With ωB97M-V/SMD//B3LYP-D4, we obtain for the cleavage of the Si–H bond in the silicon cluster model SiH(SiH₃)F–H by HF in aqueous solution (3 further explicit waters, etchant at 1 mol/L, associative path) (remark: this method missed its lab check; the change with temperature is unreliable) a Gibbs free energy of activation ΔG‡ at 80 °C for the greatest climb from the reactants or any previously reached minimum of 66.6 kJ/mol and a log₁₀(k_TST/s⁻¹) per bond (80 °C, [etchant] = 1 M) of 3.0.